Simulation summary

Compound & Symmetry & Case & Theory & Result \\
\hline
θ-TaN & P-6m2 & +6.75% shear strain between [1-100] and [11-20] & r²SCAN+SOC & average DOS within approximately ±0.2 eV of the Fermi level 0.018 states/eV per atom \\
CCa$_{2}$IrZn & P4/mmm & pressure: 10 GPa & GGA-PBEsol & average DOS within approximately ±0.2 eV of the Fermi level 0.448 states/eV per atom \\
HfSe$_{6}$Ti$_{2}$ & C2/m & - & GGA-PBEsol & average DOS within approximately ±0.2 eV of the Fermi level 0.491 states/eV per atom \\
HfRh$_{6}$Ti & P4/mmm & +2.4% biaxial (001) strain at constant perpendicular cell length & GGA-PBEsol & average DOS within approximately ±0.2 eV of the Fermi level 0.989 states/eV per atom; ΔE vs. the undeformed cell 27.12 meV atom⁻¹; mean in-plane stress (negative in compression) 11.86 GPa \\
AlCrFe$_{2}$ & F$\bar{4}$3m & - & r²SCAN-L & average DOS within approximately ±0.2 eV of the Fermi level 1.002 states/eV per atom; average band velocity magnitude at E$_{F}$ 1.357 10⁵ m/s; degree of spin polarisation around E$_{F}$ 53.14 %; highest spin moment of any atom 2.488 μB \\
Au2Pt7 & P-31m & - & r²SCAN+SOC & average DOS within approximately ±0.2 eV of the Fermi level 1.166 states/eV per atom \\
Bi$_{2}$Cs$_{3}$Rb$_{3}$ & P3m1 & +1.6% (0001) biaxial strain & GGA-PBEsol & average DOS within approximately ±0.2 eV of the Fermi level 0.672 states/eV per atom; ΔE vs. the undeformed cell 1.824 meV atom⁻¹; mean in-plane stress (negative in compression) 0.350 GPa \\
Cs2NaNbOF5 & I4mm & - & LAK & average DOS within approximately ±0.2 eV of the Fermi level 0.547 states/eV per atom \\